Calculated properties

MgFeF6 (C2/m) by r²SCAN+U → enthalpy of formation -2.7 eV atom⁻¹